Computed values

[HSE06] CuTa3Nb2Ru6 (P4mm): average volume per atom = 15.3 Å^3/atom
[SG4] In₅P₂Bi₂Sb (C2, No. 5), (001)-plane biaxial strain: -1.5%: average volume per atom = 31.0 Å^3/atom
[SevenNet-0 (machine-learned potential)] Pb₃SeSTe (C2/c, No. 15): average volume per atom = 30.9 Å^3/atom
[PBEsol] Ti₂Ag₃ (I4/mmm, No. 139), at 15 GPa: average volume per atom = 15.1 Å^3/atom